Formula & Case & Method & Remark & log10(rate on oxidised Mo / rate on SiO₂) at 150 °C & log10(rate on oxidised Mo / rate on SiO₂) at 250 °C \\
\hline
a-MoO₃ (4.1 OH/nm², model of Mo native oxide) vs. a-SiO₂ (4.1 OH/nm²) & initial uptake of HfCl4 after the inhibitor acetic acid (100 Pa; a layer with a one-molecule gap in each cell wherever it stays), partial pressure of the precursor: 10 Pa & transition-state theory on HSE06-D3(BJ)//r2SCAN+rVV10 (no better than guessing on published processes) & r2SCAN+rVV10 missed its lab check on sticking probabilities; first steps on ideal surfaces, not a film's selectivity; one patch of a glass that a learned potential made; the slab has a lower form; this approach missed its lab check on selectivity; uptake on SiO2 may be too low; uptake on oxidised Mo is rough & 0.1 & 0.4 \\